compound  case  theory  remark  impurity segregation energy at its preferred segregation site, relative to its preferred site in bulk ruthenium (negative if bound) [eV]
C-doped Σ7 (0001) twist grain boundary of hcp Ru  0.75 solute atoms per nm²  GGA-PBEsol  the same calculation in r2SCAN missed its lab check  -1.35